Relaxed structures from a DFT study of Sn at the Σ11 (332)[1-10] symmetric tilt grain boundary in bcc Mo

They can include metastable forms and reference structures, such as a clean host or a free molecule. Learned potentials proposed many of the starting structures, and made any amorphous part.

A bicrystal and its third vector (Mo151Sn), relaxed in r2SCAN:
152
Lattice="8.9117 5.225 0.0044 -8.9117 5.225 0.0039 0.0008 0.0208 26.0202" pbc="T T T"
Mo 0.005 1.097 0.651
Mo -4.457 6.322 0.652
Mo 0.004 6.322 0.652
Mo 4.454 6.322 0.651
Mo -6.682 4.905 0.968
Mo -2.226 4.91 0.968
Mo 2.229 4.905 0.972
Mo 6.685 4.911 0.968
Mo 4.455 3.449 1.859
Mo -4.454 3.451 1.859
Mo 0.002 3.451 1.864
Mo 0.005 8.674 1.863
Mo -2.226 2.021 2.447
Mo 2.229 2.022 2.46
Mo -2.226 7.245 2.453
Mo 2.231 7.247 2.46
Mo 0.003 0.577 3.152
Mo -4.455 5.803 3.153
Mo 0.003 5.803 3.153
Mo 4.457 5.802 3.152
Mo -6.681 4.391 3.782
Mo -2.226 4.389 3.784
Mo 2.229 4.391 3.787
Mo 6.685 4.39 3.782
Mo -4.451 2.961 4.49
Mo -0.002 2.961 4.494
Mo 4.462 2.963 4.492
Mo -0.003 8.188 4.496
Mo -2.226 1.534 5.14
Mo 2.229 1.541 5.148
Mo -2.226 6.762 5.149
Mo 2.23 6.766 5.148
Mo 0.005 0.112 5.82
Mo -4.456 5.335 5.821
Mo 0.004 5.335 5.821
Mo 4.455 5.337 5.82
Mo -2.226 3.913 6.496
Mo 2.226 3.907 6.492
Mo -2.226 9.134 6.503
Mo 2.233 9.132 6.492
Mo -0.004 2.485 7.171
Mo -4.459 7.709 7.166
Mo 0.006 7.709 7.166
Mo 4.463 7.71 7.171
Mo -2.226 6.276 7.843
Mo 6.685 6.282 7.848
Mo -6.681 6.279 7.858
Mo 2.228 6.279 7.854
Mo -4.459 4.859 8.495
Mo 0.007 4.859 8.5
Mo 4.446 4.86 8.481
Mo 0.013 10.085 8.485
Mo -2.226 3.432 9.204
Mo 2.214 3.416 9.2
Mo 2.245 8.641 9.2
Mo -2.226 8.661 9.175
Mo -0.006 2.025 9.844
Mo -4.45 7.239 9.823
Mo -0.003 7.239 9.823
Mo 4.465 7.25 9.844
Mo 6.685 5.782 10.528
Mo -6.691 5.791 10.555
Mo -2.226 5.793 10.552
Mo 2.238 5.791 10.551
Mo -4.448 4.369 11.113
Mo -0.004 4.369 11.118
Mo 4.414 4.372 11.079
Mo 0.045 9.597 11.082
Mo 2.196 2.88 12.046
Mo 2.264 8.105 12.046
Mo -2.226 2.922 12.063
Sn -2.226 8.274 12.273
Mo -0.032 1.512 12.352
Mo -4.528 6.727 12.361
Mo 0.076 6.727 12.361
Mo 4.492 6.737 12.352
Mo -4.468 4.176 13.65
Mo 0.016 4.176 13.654
Mo 4.425 4.173 13.667
Mo 0.035 9.398 13.67
Mo -6.69 5.601 14.022
Mo -2.226 5.564 14.017
Mo 2.238 5.601 14.018
Mo 6.686 5.619 14.072
Mo 0.013 1.83 14.874
Mo -4.446 7.036 14.904
Mo -0.005 7.036 14.904
Mo 4.447 7.055 14.874
Mo 2.232 3.244 15.483
Mo -2.226 3.259 15.458
Mo -2.226 8.476 15.513
Mo 2.228 8.469 15.483
Mo -4.458 4.685 16.173
Mo 0.007 4.685 16.177
Mo 4.449 4.689 16.181
Mo 0.012 9.914 16.184
Mo -6.68 6.1 16.822
Mo -2.226 6.094 16.824
Mo 2.228 6.1 16.818
Mo 6.686 6.104 16.809
Mo -0.001 2.307 17.515
Mo -4.458 7.529 17.525
Mo 0.007 7.529 17.525
Mo 4.461 7.532 17.515
Mo -2.226 3.73 18.166
Mo 2.228 3.73 18.178
Mo -2.226 8.954 18.164
Mo 2.232 8.955 18.178
Mo -4.454 5.156 18.846
Mo 4.458 5.159 18.845
Mo 0.003 10.384 18.849
Mo 0.003 5.156 18.851
Mo -2.226 1.357 19.517
Mo 2.228 1.357 19.524
Mo -2.226 6.58 19.526
Mo 2.232 6.582 19.524
Mo -4.452 2.782 20.192
Mo 0 2.782 20.197
Mo 4.46 2.783 20.192
Mo 0 8.008 20.196
Mo -6.682 4.211 20.87
Mo -2.226 4.212 20.869
Mo 2.23 4.211 20.875
Mo 6.686 4.212 20.871
Mo 0.002 0.409 21.523
Mo -4.455 5.632 21.524
Mo 0.004 5.632 21.524
Mo 4.458 5.634 21.523
Mo -2.226 1.842 22.227
Mo 2.23 1.841 22.232
Mo -2.226 7.064 22.232
Mo 2.23 7.066 22.232
Mo 4.457 3.25 22.864
Mo -4.453 3.251 22.862
Mo 0.002 3.251 22.866
Mo 0.003 8.475 22.868
Mo -6.683 4.694 23.564
Mo -2.226 4.697 23.562
Mo 2.231 4.694 23.568
Mo 6.686 4.694 23.558
Mo 0.003 0.903 24.146
Mo -4.455 6.128 24.147
Mo 0.003 6.128 24.147
Mo 4.457 6.128 24.146
Mo -2.226 2.351 25.058
Mo 2.228 2.359 25.065
Mo -2.226 7.581 25.063
Mo 2.232 7.584 25.065
Mo -4.449 3.765 25.36
Mo -0.002 3.765 25.365
Mo 4.462 3.766 25.36
Mo -0.001 8.991 25.364

A bicrystal and its third vector (Mo37Sn), relaxed in r2SCAN:
38
Lattice="4.4559 0 0.0007 0 5.225 0.0034 0.0039 0.017 26.0986" pbc="T T T"
Mo 0.004 1.081 0.644
Mo 2.233 4.884 0.981
Mo 0.007 3.429 1.849
Mo 2.235 2.003 2.452
Mo 0.006 0.562 3.144
Mo 2.235 4.372 3.78
Mo 0.007 2.954 4.49
Mo 2.235 1.522 5.143
Mo 0.007 0.104 5.815
Mo 2.234 3.898 6.494
Mo 0.007 2.475 7.154
Mo 2.234 1.051 7.847
Mo 0.006 4.853 8.473
Mo 2.235 3.433 9.161
Mo 0.007 2.011 9.813
Mo 2.234 0.549 10.547
Mo 0.006 4.373 11.065
Sn 2.233 3.02 12.308
Mo 0.005 1.412 12.382
Mo 0.004 4.215 13.723
Mo 2.231 0.39 14.163
Mo 0.003 1.844 14.96
Mo 2.23 3.279 15.59
Mo 0.002 4.698 16.27
Mo 2.23 0.895 16.904
Mo 0.002 2.318 17.599
Mo 2.23 3.74 18.248
Mo 4.458 5.174 18.935
Mo 2.23 1.367 19.608
Mo 4.458 2.797 20.276
Mo 2.23 4.221 20.957
Mo 4.458 0.417 21.608
Mo 2.23 1.847 22.311
Mo 4.458 3.258 22.95
Mo 2.23 4.702 23.648
Mo 4.458 0.913 24.217
Mo 2.232 2.356 25.16
Mo 0.006 3.765 25.44
